compound	symmetry	system	method	remark	result
orthorhombic Pb2S4Sn	Ama2	-	GLLB-SC	doubtful	electron effective mass 0.53 m_e
orthorhombic stannous sulfate	Pnma	at 3 GPa	rVV10	-	longest distance from O to its first shell of neighbours 1.513 Å; change in volume -6.546 %